Calculations on Ti₁₂Al₃CdP₂ (P6̄) with rMS-RPBEl yield a calculated band gap of 0.00 eV.

Calculations on In₆NP₄As (R3) with HSE06 yield a calculated band gap of 0.45 eV.

With PET-MAD-S 1.6 (machine-learned potential), we obtain for Nb₈CN₄ (P4/mmm) an elastic constant C44 of 67.98 GPa and a Poisson's ratio (Hill average) of 0.338.

Calculations on Sr₃As₂ (Immm) with PBEsol yield a volume of 38.9 Å³/atom.

Calculations on EuCa2Pb4 (Immm) with PBEsol yield a density of states within about 0.4 eV of the Fermi level of 1.208 states/eV per atom, a spin polarisation near the Fermi level of 58.47 % and a largest spin moment on one atom of 6.934 μB.

With DD-r²SCANH, we obtain for Na₃BiO₄ (I4/mmm) a median energy of the optical transitions of 7.503 eV.

Calculations on SrPdIn₂Ga₂ (Cmc2₁) with HSE12s yield a density of states within about 0.4 eV of the Fermi level of 0.335 states/eV per atom and an energy of mixing from SrPdIn4 and SrPdGa4 in the Cmcm structure of 36.92 meV/atom.

With r2SCAN, we obtain for Ti8AlC4 (I4/m) a density of states within about 0.4 eV of the Fermi level of 0.564 states/eV per atom.

Calculations on the (100) surface of Ru5Rh (C2/m) (12.3 Å film) with HSE06 yield a density of states within about 0.2 eV of the Fermi level of 0.785 states/eV per atom.

Calculations on a (100)-cut slab of Pd₂Au₆Al (about 14 Å thick (on the ordered crystal's own axes), with Pt for the outermost Au) with AM05 yield a work function of 5.14 eV.

With PBEsol, we obtain for C(N) (site 1 of 4) in Sn₃Ge₂SiN₈ (R3m) (1 in 32) a substitution energy of 3.37 eV.

Calculations on the La₄In₂O(100) surface (I4/mmm) (7.3 Å film) with r²SCAN+D3(BJ) yield a work function of 2.70 eV.

With PBEsol, we obtain for the (11-20) surface of HfZr3Sb2P2 (P3m1) (3.8 Å film) a surface energy of 1.38 J/m2.

With r2SCAN, we obtain for Ba₂Zn₆Sn₃ (P31m) a lattice constant a of 8.239 Å and a lattice constant c of 4.602 Å.

With PBEsol, we obtain for Ag2GaAlO4 (I-4) (remark: doubtful: the gap is so narrow that the bands may be inverted) a hole mass (harmonic mean over directions) of 2.516 m_e.

Calculations on PuCl₃ (P6₃/m) with r2SCAN (remark: doubtful) yield a density of states within about 0.2 eV of the Fermi level of 1.238 states/eV per atom and a spin polarisation near the Fermi level of 100 %.

Calculations on Hf₄SnGe (P4/mcc) with PBEsol yield a density of states within about 0.4 eV of the Fermi level of 0.485 states/eV per atom.

With LDA, we obtain for V(Cu) (q = 0) in Au₂CuZn₄ (R3̄m) (28-atom cell, from the pure elements) (remark: doubtful: it includes the strain energy of another functional's geometry) a defect formation energy of 1.53 eV.

Calculations on the In₂AsSb(100) surface (P4/nmm) (8.5 Å film) with PBEsol yield a surface energy of 0.39 J/m2.

With r2SCAN, we obtain for V substituting for Mo in FeMoO4 (F-43m) (1 in 4) a lattice constant a of 8.406 Å, a mean distance from the doped site to its 4 nearest neighbours of 1.711 Å and a change in volume per atom of -2.563 %.

Calculations on the Zn₃Al(110) surface (P4/mmm) (9.8 Å film) with MACE-MPA-0 (machine-learned potential) yield a surface energy of 0.73 J/m2.

With HSE06, we obtain for Nb(Ta) (site 2 of 2) in ZrTiTa₂Si₈ (Pmm2) (1 in 8) a density of states within about 0.4 eV of the Fermi level of 0.325 states/eV per atom.

With HSE12, we obtain for the (010) surface of BaTeI (Immm) (13.0 Å film) an ionization energy of 5.46 eV.

With MEAM (force field), we obtain for VPt₈ (I4/mmm) a bulk modulus of 284 GPa.